Q: What does r2SCAN+U give for CoAsO4 (Imma) (no spin)?
A: The formation enthalpy is -1.1 eV per atom.